Calculated properties

CdZrF6 (cadmium hexafluorozirconate) [Fm-3m] (under an applied pressure of 16 GPa) was studied in WC, where its calculated direct gap Eg,dir equals 6.492 eV.
PtS3SeV [P3m1] was studied in rVV10, where its bulk modulus B0 equals 45 GPa.
Hf2MoIn [P4/mmm] (at 4 GPa) was studied in PBEsol, where its lowest Γ-point phonon frequency excluding acoustic modes (imaginary reported as negative) equals 97.61 cm^-1.
Within r2SCAN, Br2O2Sr2Zn [C2/m] (+1% biaxial strain in (100), no Poisson relaxation) is found to have a lowest Γ-point phonon frequency excluding acoustic modes (imaginary reported as negative) of 57.34 cm^-1, an average ε∞ of 3.465 and a directionally averaged long-wavelength refractive index of 1.861.
BaAgGaGe2 [I-4m2] was studied in r2SCAN, where its calculated bandgap energy equals 0.00 eV.
O3PdTe [P21/m] (-0.5% isotropic strain within the (001) plane) was studied in r²SCAN+rVV10, where its longest Te bond length in the first coordination shell equals 1.962 Å and its perpendicular strain ε⊥ along the (001) normal equals 0.418 %.
Within PBEsol, CuRh2W [I4/mmm] is found to have a heat of formation of -0.16 eV/atom.
H2I4KRb [I222] was studied in r2SCAN (remark: without LO-TO splitting), where its maximum zone-center phonon frequency (no LO-TO splitting) equals 755 cm^-1.
Within LDA, Al2NP [Pmc21] is found to have a conduction-band effective mass of 0.26 m_e.
Mg6NiPd4Pt [I4/mmm] (under uniaxial strain of -0.8% in the [001] direction) was studied in HSE06, where its density of states within about 0.4 eV of the Fermi energy equals 0.246 states/eV per atom, its strain energy per atom equals 0.309 meV atom⁻¹ and its σ_uniaxial (tensile > 0) equals -0.644 GPa.
Within HSE06, Li2O2Pt [Immm] is found to have a calculated direct gap Eg,dir of 3.763 eV.
Within PET-MAD-S 1.6 (machine-learned potential), In5Sr [P6/mmm] is found to have a volume per atom of 27.3 Å^3/atom.
In experiments on Ti0.25Nb0.75 (alloy, Im-3m), the Young's modulus is 104 GPa (298 K, dynamic impact). Within PET-OMAD-S (machine-learned potential), Nb3Ti [P4/mmm] is found to have a Hill shear modulus of 15.93 GPa, a Hill-averaged Young's modulus of 45.96 GPa, an elastic stiffness coefficient c11 of 152.3 GPa, an elastic stiffness coefficient c12 of 129.2 GPa, an elastic stiffness coefficient c13 of 115.4 GPa and an elastic stiffness coefficient c33 of 168.4 GPa.
Within SevenNet-0 (machine-learned potential), CaS2Sn [P4/mmm] (-3% isotropic strain within the (001) plane) is found to have a volume per atom of 23.7 Å^3/atom.
Within HSE06, GaRu2V [P4/mmm] is found to have a lowest Γ-point phonon frequency excluding acoustic modes (imaginary reported as negative) of 137.1 cm^-1.
D03 triiron silicide was studied in HSE06, where its density of states within about 0.2 eV of the Fermi energy equals 0.665 states/eV per atom and its spin polarization near EF equals -66.03 %.